According to r2SCAN, the Cu–Li complex (Cu_{Zn}–Li_{i}) in wurtzite ZnO [P6_3mc, hexagonal] (charge +1, C1 symmetry, atom: the defect's Li, with 3 O, 1 Cu and 5 Zn as neighbours) has an on-site IFC along the stiffest principal axis (rest of the lattice fixed) of 6.98 eV/Å², an on-site force constant along the intermediate principal axis (all other atoms fixed) of 4.89 eV/Å² and a smallest eigenvalue of the on-site force-constant matrix with all other atoms held fixed of 3.65 eV/Å².
At the PBEsol on HSE06 geometries level, the Hf–vacancy complex (HfLa–VLa) in hexagonal La2O3 (charge +1, spin 1/2, about C1 symmetry, nucleus: Hf with 6 O at 2.09 to 2.17 Å, part of the defect, 3.99 Å from the atom with the most spin) (remark: a lower, rearranged state exists; the isotropic part lacks core polarization) shows an isotropic hyperfine coupling constant of ¹⁷⁷Hf of -0.71 MHz and a ¹⁷⁷Hf anisotropic hyperfine parameter b (A∥ = a + 2b) of 0.01 MHz.
According to r2SCAN+rVV10, a surface Si atom (bonded to 3 Si, and to Si of the adsorbate; 1.7 Å below the adsorbate-free surface's top heavy atom) beside reacted Si2H6 (split into H5NSi (with NH2 from the slab, with no bond to the surface) and SiH3 (on Si)) on NH2- and H-passivated Si(100)-2×1 (one of each per dimer, NH2 lining one side of the row and H the other) (areal coverage of 0.85 per square nanometer) (remark: other products may be lower) has a minimum bond distance r_min(Si–Si) of 2.36 Å, a d_max(Si–Si) of 2.41 Å and a distance from Si to the bonded Si atom of the adsorbate of 2.34 Å.
According to r2SCAN, an O atom (bonded to 4 Zn; 3.67 Å from the defect) at interstitial H (charge -1; as H on metal; nearest metals Zn at 1.6 Å, Zn at 1.8 Å, Zn at 3.1 Å, Zn at 3.2 Å and Ga at 3.3 Å) in amorphous ternary oxide containing gallium and zinc in a mole ratio of 1 to 5 (remark: not checked against measurements; a learned potential made the glass; usually not the lowest form at this charge; without the cell's charged background, about 0.2 eV higher per unit of positive charge; with the core hole its sign may differ) has an initial-state contribution to the O 1s binding energy shift from the average over O atoms in the defect-free film of -0.28 eV and a ΔEB(O 1s, initial state) with respect to the same site in the defect-free cell of -0.01 eV.
At the r2SCAN+rVV10 level, a cluster of 3 Mn atoms on a MoTe2 monolayer (non-reacted adsorption configuration) (remark: this method missed its lab check; an atom lies within the surface; rests on an intact structure that is metastable against reacting with the surface; its magnetic state differs between methods) shows an E_upright/heaped − E_flat of 0.61 eV.
At the PBEsol level, a freestanding 2.98-nm-thick (10-10)-oriented thin film of hexagonal Co [P6_3/mmc, hexagonal] (thickness 28 atomic layers, cobalt outermost on each face, cut 0.71 Å above the subsurface layer, 300 K, current flow in the [1-210] direction, resolved by atomic-sphere projection) (remark: a lower magnetic state may have been missed) shows a layer-resolved ballistic conductance fraction (layer 13 from the top) of 3.5 % and a layer-resolved ballistic conductance fraction (layer 14 from the top) of 3.5 %.
According to r2SCAN, a Ga atom (bonded to 5 O; 3.86 Å from the defect) at an O vacancy with one H 2.4 Å away (charge -1; as H on metal; the missing O was bonded to 4 Ga; the metals nearest to the vacant site are Ga at 1.2 Å, Ga at 1.5 Å, Ga at 3.2 Å, Ga at 3.4 Å and Ga at 3.4 Å) in Ga2O3 with an amorphous structure (remark: not checked against measurements; a learned potential made the glass; metals trap two of the electrons; without the cell's charged background, about 0.2 eV higher per unit of positive charge; with the core hole its sign may differ) has an initial-state contribution to the Ga 1s binding energy shift from the average over Ga atoms in the defect-free film of 0.17 eV and a ΔEB(Ga 1s, initial state) with respect to the same site in the defect-free cell of -0.07 eV.
According to r2SCAN+rVV10, the band of the rock of CH3 bonded to Si (mixed with the antisymmetric Si-C stretch of CH3 bonded to Si; the 3rd highest in wavenumber of 3 such; 2 modes per cell) at the reacting site after the step S-H* + SiMe3(NMe2) → S-SiMe3* + HNMe2 on ZnS(110) (B3 structure) with a partially dissociated H2S layer (1:1 with surface Zn, one-third present as SH + H) (1.2 nm² surface cell) (remark: the product may have lower forms) has an intensity-weighted average harmonic wavenumber of 689 cm^-1 and a harmonic wavenumber after deuteration (H → D) of 537 cm^-1.